Computed values

Task: estimate the PBE+rVV10L result for the (010) surface of TiPtSi2 [Pmn21] (5.5 Å film).
Answer: work function φ 4.2 eV

Task: estimate the PBE result for a NiFeGeSi(1 0 0) slab [No. 4] (9.1 Å slab) (remark: doubtful).
Answer: work function φ 4.5 eV

Q: What does r²SCAN give for the (111) surface of L12 LaPd3 [Pm-3m] (4.8 Å film)?
A: The work function φ is 3.2 eV.

Measurements on HfN (Fm-3m) find a work function of 3.7 eV.
Q: What does PBEsol give for a δ-HfN(0 0 1) slab (13.5 Å slab)?
A: The work function φ is 2.3 eV.

Q: What does r²SCAN give for a CuAl2-type CrSb2(1 0 1) slab (8.6 Å slab) (remark: doubtful)?
A: The work function φ is 4.4 eV.

Q: What does PBE give for a two-dimensional (2D) nanosheet of Nb2Se3S?
A: The work function φ is 5.6 eV.

Q: What does PBE give for a TaTiGe2(0 1 0) slab [No. 38] (6.1 Å slab)?
A: The work function φ is 3.8 eV.

Q: What does PBEsol give for a CuCo(11-20) slab [No. 187] (4.9 Å slab)?
A: The work function φ is 4.6 eV.

Task: estimate the WC result for an Al9Pt2(0 0 1) slab [No. 14] (8.8 Å slab).
Answer: work function φ 4.2 eV

As measured, the (111) surface of Ni (Fm-3m) has a work function of 5.22 eV (fcc, single crystal, (111) face, thermionic emission).
Q: What does WC give for the (111) surface of Ni [Fm-3m] (6.1 Å film)?
A: The work function φ is 5.2 eV.

Q: What does PBEsol give for an orthorhombic PdGe(0 0 1) slab (12.4 Å slab)?
A: The work function φ is 4.5 eV.

Q: What does PBEsol give for a marcasite-type CuSe2(1 0 0) slab (10.0 Å slab)?
A: The work function φ is 5.0 eV.

Q: What does r²SCAN give for a Ni2Co3Ru(1 1 0) slab [No. 47] (4.1 Å slab) (remark: doubtful)?
A: The work function φ is 5.0 eV.

Q: What does PBE give for a NiCoGeSi(1 1 0) slab [No. 25] (6.8 Å slab)?
A: The work function φ is 4.7 eV.

When Ca2N (R-3m) is measured, the work function is 2.6 eV (plane perpendicular to the anionic electron layer).
Task: estimate the optB86b-vdW result for a Ca2N(11-20) slab [No. 166] (8.9 Å slab).
Answer: work function φ 2.6 eV

Task: estimate the PBE result for a RuZrSi2(0 1 0) slab [No. 26] (7.1 Å slab).
Answer: work function φ 2.9 eV